[transition-state theory on rev-vdW-DF2//r2SCAN+rVV10] a-SiO2 with an OH site density of 4.1 sites/nm², Mo(CO)6 adsorbed on a full inhibitor layer of butanoic acid (bound by nPrCOOH + OH* → C4H7O2* + H2O; 3.4 per nm²), cell footprint 1.45 nm², gas pressure set to 10 Pa (remark: not checked against measurements; one patch of a glass that a learned potential made; the slab has a lower form; with estimated vibrations): log10 θeq of the intact molecule at 250 °C, neglecting reactions = -8.9
[transition-state theory on rev-vdW-DF2//r2SCAN+rVV10] W(110) (clean surface), methoxo(methyl)bis(methylcyclopentadienyl)hafnium adsorbed, cell footprint 1.13 nm², gas pressure set to 10 Pa (remark: this method missed its lab check on desorption; crowded by its periodic images; the adsorbed molecule has a nearly broken bond): log10 θeq of the intact molecule at 250 °C, neglecting reactions = 0.0
[transition-state theory on optB88-vdW//r2SCAN+rVV10] amorphous Si3N4 with surface densities of 4.3 NH2 and 4.3 NH per nm², tetrakis(dimethylamido)hafnium adsorbed on a full inhibitor layer of HCOOH (bound by HCOOH + NH2* → CHO2* + NH3; 4.3 per nm²), cell footprint 1.16 nm², gas pressure set to 10 Pa (remark: not checked against measurements; one patch of a glass that a learned potential made; the slab has a lower form; with estimated vibrations): log10 θeq of the intact molecule at 250 °C, neglecting reactions = -5.9
[transition-state theory on rev-vdW-DF2//r2SCAN+rVV10] bare TiN(100), tetrakis(dimethylamido)hafnium adsorbed on a full inhibitor layer of pyridine (bound by pyridine → C5H4N* + ½ H2; 4.5 per nm²), 1.78 nm² cell, gas at 10 Pa (remark: not checked against measurements; with estimated vibrations): log10 θeq of the intact molecule at 250 °C, neglecting reactions = -10.6
[transition-state theory on optB88-vdW//r2SCAN+rVV10] Ru(0001) (clean surface), dichlorobis(cyclopentadienyl)hafnium adsorbed on a full inhibitor layer of aniline (bound by aniline → C6H6N* + ½ H2; 1.9 per nm²), less one molecule per cell,, cell footprint 1.57 nm², gas pressure set to 10 Pa (remark: not checked against measurements; with estimated vibrations): log10 θeq of the intact molecule at 250 °C, neglecting reactions = -1.3
[transition-state theory on HSE06-D3(BJ)//r2SCAN+rVV10] a-Al2O3 with an OH site density of 7.2 sites/nm², HfCl4 adsorbed on a full inhibitor layer of acetic acid (bound by AcOH + OH* → C2H3O2* + H2O; 5.4 per nm²), less one molecule per cell,, cell footprint 1.11 nm², gas pressure set to 10 Pa (remark: not checked against measurements; one patch of a glass that a learned potential made; the reference layer relaxed to a lower form; the slab has a lower form; with estimated vibrations): log10 θeq of the intact molecule at 250 °C, neglecting reactions = 0.0